First-principles data

r2SCAN meta-GGA gives Fe3Sn6Ge (space group C2/m, monoclinic) a shear modulus of 30 GPa and an E-modulus of 77 GPa.

r2SCAN meta-GGA predicts that Al2B3O7(OH) (space group Fmm2, orthorhombic) has a net magnetic moment μ of 0.00 Bohr magnetons per atom.

r2SCAN meta-GGA predicts that GeIr2O6 (space group P4222) (no spin) has a volume of 11.5 Å³/atom.

the RPA on formation and cohesion (on r2SCAN's orbitals) predicts that AgTaO3 (space group R-3c) has a compound formation energy from RPA total energies of -2.20 eV/atom and an atomisation energy per atom within the random phase approximation (RPA) of 5.83 eV/atom.